Calculated properties

| crystal | symmetry | theory | result |
|---|---|---|---|
| HgAg2GeTe3S | No. 8 | r2SCAN+rVV10 | mean phonon frequency ⟨ω⟩ for Ag atoms 76 cm⁻¹; mean phonon frequency ⟨ω⟩ for Hg atoms 55 cm⁻¹; mean phonon frequency ⟨ω⟩ for Ge atoms 180 cm⁻¹; mean phonon frequency ⟨ω⟩ for Te atoms 108 cm⁻¹; mean phonon frequency ⟨ω⟩ for S atoms 237 cm⁻¹ |
| AgYBaO3 | No. 11 | DFT-r2SCAN | mean phonon frequency ⟨ω⟩ for Ag atoms 108 cm⁻¹; mean phonon frequency ⟨ω⟩ for Ba atoms 98 cm⁻¹; mean phonon frequency ⟨ω⟩ for Y atoms 180 cm⁻¹; mean phonon frequency ⟨ω⟩ for O atoms 365 cm⁻¹ |
| SrCdOS | P63mc | DFT-r2SCAN | mean phonon frequency ⟨ω⟩ for Sr atoms 128 cm⁻¹; mean phonon frequency ⟨ω⟩ for Cd atoms 108 cm⁻¹; mean phonon frequency ⟨ω⟩ for O atoms 353 cm⁻¹; mean phonon frequency ⟨ω⟩ for S atoms 224 cm⁻¹ |
| IrZnBa3O6 | No. 15 | DFT-r2SCAN | average phonon frequency ⟨ω⟩ 256 cm⁻¹; Debye temperature from the mean phonon frequency 492 K; maximum phonon gap 12 cm⁻¹; zero-point energy (ZPE) 47.7 meV atom⁻¹; specific heat cv at 298 K 0.307 J/(g K) |
| RuGdO4 | No. 2 | DFT-r2SCAN | mean phonon frequency ⟨ω⟩ for Gd atoms 128 cm⁻¹; mean phonon frequency ⟨ω⟩ for Ru atoms 252 cm⁻¹; mean phonon frequency ⟨ω⟩ for O atoms 423 cm⁻¹ |
| Ca3SrF8 | No. 221 | DFT-r2SCAN | mean phonon frequency ⟨ω⟩ for Sr atoms 163 cm⁻¹; mean phonon frequency ⟨ω⟩ for Ca atoms 221 cm⁻¹; mean phonon frequency ⟨ω⟩ for F atoms 266 cm⁻¹ |
| CrGaGeO6 | No. 102 | r2SCAN+U | mean phonon frequency ⟨ω⟩ for Ga atoms 224 cm⁻¹; mean phonon frequency ⟨ω⟩ for Cr atoms 327 cm⁻¹; mean phonon frequency ⟨ω⟩ for Ge atoms 252 cm⁻¹; mean phonon frequency ⟨ω⟩ for O atoms 485 cm⁻¹ |
| SrPdO3 | Cmcm | DFT-r2SCAN | mean phonon frequency ⟨ω⟩ for Sr atoms 158 cm⁻¹; mean phonon frequency ⟨ω⟩ for Pd atoms 250 cm⁻¹; mean phonon frequency ⟨ω⟩ for O atoms 434 cm⁻¹ |
| RuC4O4F6 | No. 2 | r2SCAN+rVV10 | mean phonon frequency ⟨ω⟩ for Ru atoms 237 cm⁻¹; mean phonon frequency ⟨ω⟩ for C atoms 993 cm⁻¹; mean phonon frequency ⟨ω⟩ for O atoms 551 cm⁻¹; mean phonon frequency ⟨ω⟩ for F atoms 386 cm⁻¹ |
| β-hexaboron monoxide | - | DFT-r2SCAN | mean phonon frequency ⟨ω⟩ for B atoms 770 cm⁻¹; mean phonon frequency ⟨ω⟩ for O atoms 626 cm⁻¹ |
| Zr3PrF15 | No. 160 | DFT-r2SCAN | mean phonon frequency ⟨ω⟩ for Pr atoms 168 cm⁻¹; mean phonon frequency ⟨ω⟩ for Zr atoms 244 cm⁻¹; mean phonon frequency ⟨ω⟩ for F atoms 286 cm⁻¹ |
| Zn4CdSe5 | No. 160 | DFT-r2SCAN | mean phonon frequency ⟨ω⟩ for Cd atoms 106 cm⁻¹; mean phonon frequency ⟨ω⟩ for Zn atoms 142 cm⁻¹; mean phonon frequency ⟨ω⟩ for Se atoms 158 cm⁻¹ |
| Nb4Co4Si7 | I4/mmm | DFT-r2SCAN | mean phonon frequency ⟨ω⟩ for Nb atoms 189 cm⁻¹; mean phonon frequency ⟨ω⟩ for Co atoms 239 cm⁻¹; mean phonon frequency ⟨ω⟩ for Si atoms 333 cm⁻¹ |
| CsAs4F13 | No. 82 | DFT-r2SCAN | mean phonon frequency ⟨ω⟩ for Cs atoms 56 cm⁻¹; mean phonon frequency ⟨ω⟩ for As atoms 218 cm⁻¹; mean phonon frequency ⟨ω⟩ for F atoms 283 cm⁻¹ |
| ReAlGe | I4mm | DFT-r2SCAN | average phonon frequency ⟨ω⟩ 227 cm⁻¹; Debye temperature from the mean phonon frequency 436 K; maximum phonon gap 14 cm⁻¹; zero-point energy (ZPE) 42.2 meV atom⁻¹; specific heat cv at 298 K 0.234 J/(g K) |
| Cr2CoSe4 | No. 12 | DFT-r2SCAN | mean phonon frequency ⟨ω⟩ for Co atoms 127 cm⁻¹; mean phonon frequency ⟨ω⟩ for Cr atoms 216 cm⁻¹; mean phonon frequency ⟨ω⟩ for Se atoms 160 cm⁻¹ |
| Bi4Sc2Ba3 | No. 12 | r2SCAN+rVV10 | average phonon frequency ⟨ω⟩ 95 cm⁻¹; Debye temperature from the mean phonon frequency 182 K; maximum phonon gap 41 cm⁻¹; zero-point energy (ZPE) 17.7 meV atom⁻¹; specific heat cv at 298 K 0.164 J/(g K) |
| HfGeTe | P4/nmm | r2SCAN+rVV10 | average phonon frequency ⟨ω⟩ 140 cm⁻¹; Debye temperature from the mean phonon frequency 268 K; maximum phonon gap 0 cm⁻¹; zero-point energy (ZPE) 26.0 meV atom⁻¹; specific heat cv at 298 K 0.190 J/(g K) |
| calcium carbodiimide | No. 166 | DFT-r2SCAN | mean phonon frequency ⟨ω⟩ for Ca atoms 213 cm⁻¹; mean phonon frequency ⟨ω⟩ for C atoms 857 cm⁻¹; mean phonon frequency ⟨ω⟩ for N atoms 564 cm⁻¹ |
| titanium pyroarsenate | No. 14 | DFT-r2SCAN | mean phonon frequency ⟨ω⟩ for Ti atoms 312 cm⁻¹; mean phonon frequency ⟨ω⟩ for As atoms 328 cm⁻¹; mean phonon frequency ⟨ω⟩ for O atoms 467 cm⁻¹ |
| Al2Ga2La | No. 139 | DFT-r2SCAN | mean phonon frequency ⟨ω⟩ for La atoms 97 cm⁻¹; mean phonon frequency ⟨ω⟩ for Ga atoms 148 cm⁻¹; mean phonon frequency ⟨ω⟩ for Al atoms 226 cm⁻¹ |
| C6H12N6O10Zn | No. 2 | r2SCAN+rVV10 | mean phonon frequency ⟨ω⟩ for Zn atoms 162 cm⁻¹; mean phonon frequency ⟨ω⟩ for C atoms 894 cm⁻¹; mean phonon frequency ⟨ω⟩ for O atoms 432 cm⁻¹; mean phonon frequency ⟨ω⟩ for N atoms 780 cm⁻¹; mean phonon frequency ⟨ω⟩ for H atoms 1688 cm⁻¹ |
| Cs2IrBr4Cl2 | I4/mmm | r2SCAN+rVV10 | mean phonon frequency ⟨ω⟩ for Cs atoms 57 cm⁻¹; mean phonon frequency ⟨ω⟩ for Ir atoms 136 cm⁻¹; mean phonon frequency ⟨ω⟩ for Br atoms 114 cm⁻¹; mean phonon frequency ⟨ω⟩ for Cl atoms 177 cm⁻¹ |
| CuLaSrTe2S | No. 63 | r2SCAN+rVV10 | mean phonon frequency ⟨ω⟩ for Sr atoms 96 cm⁻¹; mean phonon frequency ⟨ω⟩ for La atoms 113 cm⁻¹; mean phonon frequency ⟨ω⟩ for Cu atoms 90 cm⁻¹; mean phonon frequency ⟨ω⟩ for Te atoms 103 cm⁻¹; mean phonon frequency ⟨ω⟩ for S atoms 204 cm⁻¹ |
| FeNa3S3 | No. 14 | DFT-r2SCAN | mean phonon frequency ⟨ω⟩ for Na atoms 148 cm⁻¹; mean phonon frequency ⟨ω⟩ for Fe atoms 213 cm⁻¹; mean phonon frequency ⟨ω⟩ for S atoms 207 cm⁻¹ |
| AgCu7 | No. 139 | DFT-r2SCAN | mean phonon frequency ⟨ω⟩ for Cu atoms 162 cm⁻¹; mean phonon frequency ⟨ω⟩ for Ag atoms 143 cm⁻¹ |
| Au2PdO4 | No. 130 | DFT-r2SCAN | mean phonon frequency ⟨ω⟩ for Pd atoms 217 cm⁻¹; mean phonon frequency ⟨ω⟩ for Au atoms 154 cm⁻¹; mean phonon frequency ⟨ω⟩ for O atoms 471 cm⁻¹ |
| Mo2WO6 | No. 136 | r2SCAN+U | mean phonon frequency ⟨ω⟩ for W atoms 188 cm⁻¹; mean phonon frequency ⟨ω⟩ for Mo atoms 225 cm⁻¹; mean phonon frequency ⟨ω⟩ for O atoms 460 cm⁻¹ |
| Cs2Nb3O5Cl7 | C2/c | r2SCAN+rVV10 | mean phonon frequency ⟨ω⟩ for Cs atoms 56 cm⁻¹; mean phonon frequency ⟨ω⟩ for Nb atoms 240 cm⁻¹; mean phonon frequency ⟨ω⟩ for O atoms 419 cm⁻¹; mean phonon frequency ⟨ω⟩ for Cl atoms 168 cm⁻¹ |
| BAsO3 | No. 2 | r2SCAN+rVV10 | mean phonon frequency ⟨ω⟩ for B atoms 884 cm⁻¹; mean phonon frequency ⟨ω⟩ for As atoms 229 cm⁻¹; mean phonon frequency ⟨ω⟩ for O atoms 514 cm⁻¹ |
| cuprostibite (dicopper antimonide) | - | DFT-r2SCAN | mean phonon frequency ⟨ω⟩ for Cu atoms 130 cm⁻¹; mean phonon frequency ⟨ω⟩ for Sb atoms 113 cm⁻¹ |
| Ag2C2O5 | P1 | DFT-r2SCAN | mean phonon frequency ⟨ω⟩ for Ag atoms 76 cm⁻¹; mean phonon frequency ⟨ω⟩ for C atoms 954 cm⁻¹; mean phonon frequency ⟨ω⟩ for O atoms 503 cm⁻¹ |